Computed values

- gaseous AlMe2(CH2SiMe3), name: dimethyl(trimethylsilylmethyl)aluminium: G0W0@ωB97X-D3(BJ)//ωB97X-D3(BJ) (remark: not checked against measurements) binding energy of occupied level 14 (counted from the highest, with levels of like energy grouped) 22.1 eV, binding energy of occupied level 15 (counted from the highest, with levels of like energy grouped) 23.1 eV
- gaseous In(acac)3, name: tris(acetylacetonato)indium: G0W0@ωB97X-D3(BJ)//ωB97X-D3(BJ) (remark: not checked against measurements) binding energy of occupied level 14 (counted from the highest, with levels of like energy grouped) 14.9 eV, binding energy of occupied level 15 (counted from the highest, with levels of like energy grouped) 15.6 eV, binding energy of occupied level 16 (counted from the highest, with levels of like energy grouped) 15.9 eV, binding energy of occupied level 17 (counted from the highest, with levels of like energy grouped) 16.5 eV, binding energy of occupied level 18 (counted from the highest, with levels of like energy grouped) 17.2 eV, binding energy of occupied level 19 (counted from the highest, with levels of like energy grouped) 18.3 eV